r2SCAN+rVV10 run on amorphous WO₃ slab with a surface OH density of 4.1 per nm², modeling the native oxide on tungsten, HfCl4 adsorbed on a full inhibitor layer of trimethoxy(propyl)silane (bound by Si(nPr)(OMe)3 + H* → SiC5H13O2* + CH4O; 2.0 per nm²), less one molecule per cell,, cell footprint 1.46 nm² (remark: one patch of a glass that a learned potential made) finished: d(Hf_mol···O_inh), shortest = 2.35 Å, shortest distance from the molecule's Hf to the surface's O = 2.27 Å, z(Hf, precursor) − z(top heavy atom, undisturbed layer) = -1.4 Å, net Bader charge of the adsorbed molecule = -0.05 e
r2SCAN+rVV10 run on non-crystalline HfO₂ with 6.7 surface OH groups per square nanometer, tetrakis(dimethylamido)hafnium adsorbed on a full inhibitor layer of HCOOH (bound by HCOOH + OH* → CHO2* + H2O; 6.7 per nm²), cell footprint 1.19 nm² (remark: one patch of a glass that a learned potential made) finished: d(Hf_mol···O_inh), shortest = 2.35 Å, z(Hf, precursor) − z(top heavy atom, undisturbed layer) = 2.2 Å, net Bader charge of the adsorbed molecule = 0.03 e